LaCuO₃ (Pm3̄m) by DFT-r2SCAN → nearest neighbours (Cu–O) 1.92 Å, nearest neighbours (La–O) 2.72 Å
scheelite-type neodymium arsenate by DFT-r2SCAN → nearest neighbours (As–O) 1.70 Å, nearest neighbours (Nd–O) 2.45 Å
H-lanthanum borate by DFT-r2SCAN → nearest neighbours (B–O) 1.37 Å, nearest neighbours (La–O) 2.41 Å
defect chalcopyrite cadmium gallium selenide by r2SCAN+rVV10 → nearest neighbours (Ga–Se) 2.41 Å, nearest neighbours (Cd–Se) 2.64 Å
Th₂B₂C₃ (Pnnm) by DFT-r2SCAN → nearest neighbours (B–C) 1.49 Å, nearest neighbours (Th–C) 2.49 Å
SrFe₃(PO₄)₃ (Imma) by r2SCAN+U → nearest neighbours (P–O) 1.52 Å, nearest neighbours (Fe–O) 1.97 Å, nearest neighbours (Sr–O) 2.65 Å
spodiosite-type Ca₂(PO₄)Cl by DFT-r2SCAN → nearest neighbours (P–O) 1.54 Å, nearest neighbours (Ca–O) 2.35 Å, nearest neighbours (Ca–Cl) 2.77 Å
MnGeF₄ (Pmn2₁) by r2SCAN+U → nearest neighbours (Ge–F) 1.88 Å, nearest neighbours (Mn–F) 2.06 Å
CaSb₂F₁₂ (P1̄) by r2SCAN+rVV10 → nearest neighbours (Sb–F) 1.85 Å, nearest neighbours (Ca–F) 2.26 Å
SnV2O6 (C2/m) by DFT-r2SCAN → nearest neighbours (V–O) 1.78 Å, nearest neighbours (Sn–O) 2.07 Å
CsGeTaS₅ (P1̄) by r2SCAN+rVV10 → nearest neighbours (Ge–S) 2.19 Å, nearest neighbours (Ta–S) 2.32 Å, nearest neighbours (Cs–S) 3.51 Å
Sc₄Te₅Se (C2/m) by r2SCAN+rVV10 → nearest neighbours (Sc–Te) 2.80 Å, nearest neighbours (Sc–Se) 2.86 Å
Y₃CuGeSe₇ (P6₃) by DFT-r2SCAN → nearest neighbours (Cu–Se) 2.34 Å, nearest neighbours (Ge–Se) 2.34 Å, nearest neighbours (Y–Se) 2.85 Å
Pt₂AuGa (P4/mmm) by DFT-r2SCAN → nearest neighbours (Pt–Au) 2.78 Å, nearest neighbours (Pt–Ga) 2.78 Å
Pb₄ScSb₃O₁₃ (R3m) by DFT-r2SCAN → nearest neighbours (Sb–O) 1.94 Å, nearest neighbours (Sc–O) 2.09 Å, nearest neighbours (Pb–O) 2.28 Å
CaNi(SO₄)₂ (C2/m) by r2SCAN+U → nearest neighbours (S–O) 1.45 Å, nearest neighbours (Ni–O) 2.00 Å, nearest neighbours (Ca–O) 2.37 Å